Relaxed structures from a DFT study of N on C's site at the Lomer edge dislocation in C (Fd-3m)

They can include metastable forms and reference structures, such as a clean host or a free molecule. Learned potentials proposed many of the starting structures, and made any amorphous part.

The defect in the dipole's cell (C559N, net moment 1 μB), relaxed in r2SCAN:
560
Lattice="12.608 -12.6352 -1.2587 12.6073 12.6352 1.2585 0 0 10.0687" pbc="T T T"
C 12.608 -11.274 -0.001
C 13.982 -10.378 -0.001
C 11.469 -10.339 -0.001
C 12.909 -7.665 0
C 15.448 -7.681 0
C 7.974 -7.573 -0.001
C 10.433 -7.636 -0.001
C 11.685 -6.76 -0.001
C 14.191 -6.765 0
C 16.757 -6.77 0
C 6.722 -6.738 -0.001
C 9.221 -6.745 -0.001
C 5.482 -4.232 -0.001
C 7.961 -4.233 -0.001
C 10.395 -4.134 -0.001
C 12.86 -4.068 -0.001
C 15.412 -4.015 0.005
C 20.68 -3.995 -0.016
C 18.04 -3.942 0.016
C 6.721 -3.434 -0.001
C 4.312 -3.305 -0.001
C 9.131 -3.305 -0.001
C 11.551 -3.189 -0.001
C 14.051 -3.14 0
C 16.645 -3.051 0.008
C 22.045 -3.098 -0.005
C 19.406 -3.003 0.006
C 5.922 -0.847 -0.001
C 7.519 -0.848 -0.001
C 0.986 -0.472 -0.001
C 3.497 -0.545 -0.001
C 9.941 -0.544 -0.001
C 12.447 -0.467 -0.002
C 14.963 -0.407 -0.005
C 23.671 -0.427 -0.001
C 17.507 -0.27 0.018
C 21.068 -0.327 0.001
C 12.469 -12.162 1.258
C 14.066 -9.483 1.258
C 11.558 -9.446 1.258
C 12.867 -8.562 1.258
C 15.415 -8.595 1.258
C 10.397 -8.507 1.257
C 6.722 -5.903 1.258
C 9.221 -5.897 1.258
C 11.684 -5.876 1.258
C 14.19 -5.856 1.258
C 16.758 -5.839 1.258
C 19.34 -5.842 1.258
C 5.47 -5.068 1.258
C 7.974 -5.069 1.258
C 10.432 -5.004 1.258
C 12.905 -4.965 1.258
C 15.447 -4.933 1.258
C 18.046 -4.887 1.258
C 6.721 -2.625 1.258
C 4.378 -2.438 1.258
C 9.063 -2.439 1.258
C 11.454 -2.296 1.258
C 13.943 -2.243 1.258
C 19.663 -2.19 1.258
C 22.146 -2.191 1.258
C 16.497 -2.113 1.258
C 5.636 -1.675 1.258
C 7.805 -1.675 1.258
C 3.318 -1.433 1.258
C 10.121 -1.433 1.258
C 12.584 -1.356 1.258
C 15.085 -1.297 1.258
C 23.544 -1.317 1.258
C 20.944 -1.237 1.258
N 17.521 -1.062 1.258
C 5.168 1.192 1.258
C 8.272 1.191 1.258
C 2.535 1.313 1.258
C 10.902 1.313 1.258
C 13.431 1.369 1.258
C 22.738 1.428 1.258
C 15.896 1.454 1.258
C 18.231 1.68 1.258
C 20.407 1.659 1.258
C 6.721 2.078 1.258
C 3.977 2.189 1.258
C 9.465 2.186 1.258
C 12.065 2.258 1.258
C 14.569 2.308 1.258
C 16.971 2.445 1.258
C 21.671 2.428 1.258
C 19.325 2.618 1.258
C 5.429 4.913 1.258
C 8.02 4.907 1.258
C 10.608 4.946 1.257
C 13.143 4.97 1.258
C 15.615 5.004 1.258
C 18.075 5.064 1.258
C 6.726 5.853 1.258
C 9.306 5.85 1.257
C 11.865 5.863 1.257
C 14.366 5.877 1.258
C 16.829 5.893 1.258
C 15.657 8.502 1.258
C 10.66 8.596 1.254
C 13.195 8.563 1.257
C 14.5 9.444 1.258
C 12.003 9.484 1.257
C 12.608 -11.274 2.516
C 13.982 -10.378 2.516
C 11.469 -10.338 2.516
C 12.909 -7.665 2.516
C 15.448 -7.681 2.516
C 7.974 -7.574 2.516
C 10.433 -7.636 2.516
C 11.685 -6.76 2.516
C 14.191 -6.765 2.516
C 16.757 -6.77 2.515
C 6.722 -6.738 2.516
C 9.221 -6.745 2.516
C 5.482 -4.232 2.517
C 7.961 -4.233 2.517
C 10.395 -4.134 2.517
C 12.86 -4.068 2.517
C 15.412 -4.015 2.511
C 20.68 -3.995 2.532
C 18.04 -3.942 2.5
C 6.721 -3.434 2.517
C 4.312 -3.305 2.517
C 9.131 -3.305 2.517
C 11.551 -3.189 2.517
C 14.051 -3.14 2.516
C 16.645 -3.051 2.508
C 22.045 -3.098 2.521
C 19.406 -3.003 2.51
C 5.922 -0.847 2.517
C 7.519 -0.848 2.517
C 0.986 -0.472 2.517
C 3.497 -0.545 2.517
C 9.941 -0.544 2.517
C 12.447 -0.467 2.518
C 14.963 -0.407 2.521
C 23.671 -0.427 2.517
C 17.507 -0.27 2.498
C 21.068 -0.327 2.514
C 5 0.314 2.517
C 8.44 0.313 2.517
C 2.395 0.427 2.517
C 11.043 0.428 2.517
C 13.569 0.482 2.518
C 22.56 0.538 2.516
C 16.063 0.574 2.528
C 18.502 0.839 2.5
C 20.121 0.823 2.508
C 6.722 3.003 2.517
C 4.043 3.094 2.517
C 9.4 3.091 2.517
C 11.982 3.152 2.517
C 14.484 3.198 2.518
C 16.911 3.307 2.517
C 21.738 3.297 2.515
C 19.326 3.427 2.515
C 5.411 3.978 2.517
C 8.035 3.974 2.517
C 10.639 4.034 2.517
C 13.181 4.075 2.517
C 15.648 4.136 2.517
C 18.086 4.229 2.516
C 20.568 4.225 2.516
C 16.83 6.74 2.517
C 9.311 6.777 2.517
C 11.869 6.77 2.517
C 14.369 6.759 2.517
C 15.619 7.632 2.517
C 8.038 7.721 2.517
C 10.619 7.685 2.517
C 13.15 7.667 2.517
C 14.592 10.338 2.516
C 12.095 10.38 2.517
C 13.457 11.274 2.516
C 12.468 -12.161 3.775
C 14.066 -9.482 3.775
C 11.558 -9.445 3.775
C 12.867 -8.562 3.775
C 15.415 -8.595 3.775
C 10.397 -8.507 3.774
C 6.722 -5.903 3.775
C 9.221 -5.897 3.775
C 11.684 -5.876 3.775
C 14.191 -5.856 3.773
C 16.758 -5.838 3.771
C 19.338 -5.841 3.774
C 5.47 -5.068 3.775
C 7.974 -5.069 3.775
C 10.433 -5.005 3.775
C 12.905 -4.965 3.775
C 15.448 -4.933 3.772
C 18.044 -4.885 3.768
C 6.721 -2.625 3.775
C 4.377 -2.438 3.775
C 9.064 -2.439 3.775
C 11.46 -2.296 3.776
C 13.967 -2.248 3.776
C 16.571 -2.173 3.773
C 22.095 -2.189 3.777
C 19.365 -2.071 3.76
C 5.636 -1.675 3.775
C 7.806 -1.675 3.775
C 3.316 -1.433 3.775
C 10.124 -1.433 3.776
C 12.593 -1.356 3.776
C 15.12 -1.298 3.776
C 23.529 -1.311 3.776
C 17.743 -1.175 3.751
C 20.897 -1.195 3.775
C 5.168 1.192 3.775
C 8.272 1.191 3.775
C 2.535 1.313 3.775
C 10.903 1.313 3.776
C 13.433 1.368 3.777
C 22.738 1.429 3.774
C 15.897 1.45 3.78
C 18.231 1.667 3.77
C 20.408 1.66 3.769
C 6.721 2.078 3.775
C 3.977 2.189 3.775
C 9.465 2.186 3.776
C 12.065 2.258 3.776
C 14.57 2.308 3.779
C 16.974 2.44 3.775
C 21.671 2.428 3.772
C 19.323 2.613 3.769
C 5.429 4.913 3.775
C 8.02 4.907 3.775
C 10.608 4.946 3.776
C 13.143 4.97 3.776
C 15.615 5.004 3.776
C 18.076 5.064 3.775
C 6.726 5.853 3.775
C 9.306 5.85 3.776
C 11.865 5.863 3.776
C 14.366 5.877 3.776
C 16.829 5.893 3.775
C 15.657 8.502 3.775
C 10.66 8.596 3.779
C 13.195 8.563 3.776
C 14.5 9.444 3.775
C 12.003 9.484 3.776
C 12.608 -11.273 5.034
C 13.982 -10.377 5.034
C 11.469 -10.337 5.034
C 12.909 -7.665 5.033
C 15.448 -7.681 5.033
C 7.973 -7.575 5.034
C 10.433 -7.636 5.034
C 11.684 -6.76 5.034
C 14.191 -6.765 5.033
C 16.756 -6.771 5.032
C 9.221 -6.746 5.034
C 5.482 -4.232 5.034
C 7.962 -4.233 5.034
C 10.396 -4.134 5.034
C 12.863 -4.069 5.034
C 15.412 -4.025 5.032
C 18.024 -3.958 5.029
C 20.654 -3.972 5.034
C 6.722 -3.434 5.034
C 4.311 -3.305 5.034
C 9.132 -3.305 5.034
C 11.553 -3.19 5.034
C 14.059 -3.144 5.034
C 16.647 -3.079 5.032
C 22.022 -3.091 5.035
C 19.339 -2.991 5.029
C 5.922 -0.847 5.034
C 7.52 -0.848 5.034
C 0.984 -0.472 5.034
C 3.496 -0.545 5.034
C 9.944 -0.545 5.034
C 12.454 -0.47 5.034
C 14.985 -0.417 5.035
C 23.666 -0.426 5.034
C 17.592 -0.305 5.025
C 21.057 -0.316 5.033
C 5 0.314 5.034
C 8.441 0.313 5.034
C 2.394 0.428 5.034
C 11.045 0.428 5.034
C 13.576 0.479 5.035
C 22.56 0.543 5.034
C 16.085 0.556 5.034
C 18.521 0.844 5.03
C 20.125 0.839 5.032
C 6.721 3.003 5.034
C 4.043 3.095 5.034
C 9.4 3.091 5.034
C 11.983 3.152 5.034
C 14.485 3.197 5.035
C 16.913 3.305 5.034
C 21.738 3.297 5.032
C 19.326 3.425 5.031
C 5.411 3.978 5.033
C 8.034 3.974 5.034
C 10.639 4.034 5.034
C 13.182 4.074 5.035
C 15.649 4.134 5.034
C 18.087 4.227 5.033
C 20.567 4.224 5.032
C 16.83 6.74 5.034
C 9.31 6.775 5.039
C 11.868 6.77 5.035
C 14.369 6.759 5.034
C 15.619 7.632 5.034
C 8.038 7.72 5.039
C 10.618 7.685 5.036
C 13.15 7.667 5.035
C 14.588 10.338 5.034
C 12.082 10.381 5.035
C 13.452 11.276 5.034
C 12.468 -12.161 6.292
C 14.066 -9.482 6.292
C 11.559 -9.445 6.293
C 12.867 -8.562 6.292
C 15.415 -8.594 6.292
C 10.397 -8.507 6.293
C 6.722 -5.903 6.292
C 9.221 -5.897 6.292
C 11.684 -5.877 6.292
C 14.19 -5.858 6.292
C 16.756 -5.842 6.292
C 19.334 -5.841 6.292
C 5.47 -5.068 6.292
C 7.974 -5.069 6.292
C 10.433 -5.005 6.292
C 12.906 -4.966 6.292
C 15.446 -4.938 6.292
C 18.04 -4.893 6.292
C 6.721 -2.625 6.292
C 4.377 -2.438 6.292
C 9.065 -2.439 6.292
C 11.463 -2.297 6.292
C 13.972 -2.25 6.292
C 16.578 -2.178 6.292
C 22.086 -2.187 6.292
C 19.341 -2.07 6.292
C 5.636 -1.675 6.292
C 7.806 -1.675 6.292
C 3.316 -1.433 6.292
C 10.125 -1.433 6.292
C 12.597 -1.357 6.292
C 15.13 -1.302 6.292
C 23.525 -1.31 6.292
C 17.764 -1.184 6.292
C 20.89 -1.192 6.292
C 5.168 1.192 6.292
C 8.273 1.191 6.292
C 2.535 1.313 6.292
C 10.905 1.312 6.292
C 13.437 1.366 6.292
C 15.911 1.44 6.292
C 22.739 1.431 6.292
C 18.237 1.671 6.292
C 20.411 1.667 6.292
C 6.72 2.078 6.292
C 3.977 2.189 6.292
C 9.465 2.186 6.292
C 12.067 2.257 6.292
C 14.575 2.304 6.292
C 16.978 2.438 6.292
C 21.673 2.432 6.292
C 19.326 2.618 6.292
C 5.429 4.913 6.292
C 8.019 4.908 6.293
C 10.608 4.946 6.294
C 13.143 4.97 6.293
C 15.616 5.003 6.292
C 18.076 5.063 6.292
C 6.724 5.854 6.292
C 9.306 5.851 6.294
C 11.865 5.863 6.293
C 14.367 5.877 6.292
C 16.829 5.892 6.292
C 19.329 5.896 6.292
C 15.655 8.502 6.292
C 10.649 8.6 6.293
C 13.191 8.564 6.293
C 14.497 9.445 6.293
C 11.995 9.486 6.293
C 22.022 -3.091 7.55
C 14.985 -0.417 7.55
C 13.576 0.479 7.55
C 14.485 3.197 7.549
C 13.182 4.074 7.55
C 12.608 -11.274 7.551
C 13.982 -10.378 7.551
C 11.469 -10.338 7.551
C 12.909 -7.665 7.551
C 15.448 -7.681 7.552
C 7.974 -7.574 7.551
C 10.433 -7.636 7.551
C 11.685 -6.76 7.551
C 14.192 -6.765 7.552
C 16.756 -6.771 7.552
C 6.722 -6.738 7.551
C 9.221 -6.745 7.551
C 5.482 -4.232 7.551
C 7.962 -4.233 7.551
C 10.396 -4.134 7.551
C 12.863 -4.069 7.551
C 15.412 -4.025 7.552
C 18.024 -3.958 7.555
C 20.654 -3.972 7.551
C 6.722 -3.434 7.551
C 4.311 -3.305 7.551
C 9.132 -3.305 7.551
C 11.553 -3.19 7.551
C 14.059 -3.144 7.551
C 16.647 -3.079 7.553
C 19.339 -2.991 7.556
C 5.922 -0.847 7.551
C 7.52 -0.848 7.551
C 0.984 -0.472 7.551
C 3.496 -0.544 7.551
C 9.944 -0.545 7.551
C 12.454 -0.47 7.55
C 23.666 -0.426 7.55
C 17.592 -0.305 7.559
C 21.057 -0.316 7.551
C 5 0.314 7.551
C 8.441 0.313 7.551
C 2.394 0.428 7.551
C 11.045 0.428 7.551
C 22.56 0.543 7.551
C 16.085 0.556 7.55
C 18.521 0.844 7.554
C 20.125 0.839 7.553
C 6.721 3.003 7.551
C 4.043 3.095 7.551
C 9.4 3.091 7.551
C 11.983 3.152 7.55
C 16.913 3.304 7.551
C 21.738 3.297 7.552
C 19.326 3.425 7.553
C 5.41 3.978 7.551
C 8.034 3.974 7.551
C 10.64 4.033 7.551
C 15.65 4.134 7.55
C 18.087 4.227 7.551
C 20.567 4.224 7.552
C 16.83 6.74 7.551
C 9.305 6.781 7.551
C 11.866 6.771 7.551
C 14.368 6.759 7.551
C 15.619 7.632 7.551
C 8.024 7.733 7.551
C 10.613 7.688 7.551
C 13.148 7.667 7.551
C 14.587 10.338 7.551
C 12.079 10.381 7.551
C 13.451 11.276 7.551
C 12.469 -12.162 8.809
C 14.066 -9.482 8.81
C 11.558 -9.446 8.81
C 12.867 -8.562 8.81
C 15.415 -8.595 8.81
C 10.397 -8.507 8.81
C 6.722 -5.903 8.809
C 9.221 -5.897 8.809
C 11.684 -5.876 8.809
C 14.191 -5.856 8.811
C 16.758 -5.838 8.814
C 19.338 -5.841 8.811
C 5.47 -5.068 8.809
C 7.974 -5.069 8.809
C 10.433 -5.004 8.809
C 12.905 -4.965 8.81
C 15.448 -4.933 8.813
C 18.044 -4.885 8.816
C 6.721 -2.625 8.809
C 4.377 -2.438 8.809
C 9.064 -2.439 8.809
C 11.46 -2.296 8.809
C 13.967 -2.248 8.809
C 16.571 -2.173 8.811
C 22.095 -2.189 8.808
C 19.365 -2.071 8.825
C 5.636 -1.675 8.809
C 7.806 -1.675 8.809
C 3.316 -1.433 8.809
C 10.124 -1.433 8.809
C 12.593 -1.356 8.809
C 15.12 -1.298 8.808
C 23.529 -1.311 8.808
C 17.743 -1.175 8.834
C 20.897 -1.195 8.81
C 5.168 1.192 8.809
C 8.272 1.191 8.809
C 2.535 1.313 8.809
C 10.903 1.313 8.809
C 13.433 1.368 8.808
C 22.738 1.429 8.81
C 15.897 1.45 8.804
C 18.231 1.667 8.815
C 20.408 1.66 8.815
C 6.72 2.078 8.809
C 3.977 2.189 8.809
C 9.465 2.186 8.809
C 12.065 2.257 8.809
C 14.57 2.308 8.806
C 16.974 2.44 8.809
C 21.671 2.428 8.812
C 19.323 2.613 8.815
C 5.429 4.913 8.81
C 8.019 4.908 8.809
C 10.608 4.946 8.808
C 13.143 4.97 8.808
C 15.615 5.004 8.809
C 18.076 5.064 8.809
C 6.724 5.854 8.81
C 9.306 5.851 8.808
C 11.865 5.863 8.808
C 14.366 5.877 8.809
C 16.829 5.893 8.809
C 15.655 8.502 8.809
C 10.649 8.6 8.808
C 13.191 8.564 8.809
C 14.497 9.445 8.809
C 11.995 9.486 8.809
C 5 0.314 10.068
C 8.44 0.313 10.068
C 2.395 0.427 10.068
C 11.043 0.428 10.067
C 13.569 0.482 10.066
C 22.56 0.538 10.069
C 16.063 0.574 10.056
C 18.502 0.839 10.084
C 20.121 0.823 10.076
C 6.721 3.003 10.068
C 4.043 3.095 10.068
C 9.4 3.091 10.068
C 11.982 3.152 10.067
C 14.484 3.198 10.067
C 16.911 3.307 10.067
C 21.738 3.297 10.069
C 19.326 3.427 10.069
C 5.411 3.978 10.068
C 8.034 3.974 10.068
C 10.639 4.034 10.067
C 13.181 4.075 10.067
C 15.648 4.136 10.067
C 18.086 4.229 10.068
C 20.568 4.225 10.068
C 16.83 6.74 10.068
C 9.31 6.775 10.063
C 11.868 6.77 10.066
C 14.368 6.759 10.067
C 15.619 7.632 10.068
C 8.038 7.719 10.062
C 10.618 7.685 10.065
C 13.15 7.667 10.067
C 14.588 10.338 10.068
C 12.082 10.381 10.067
C 13.452 11.276 10.067
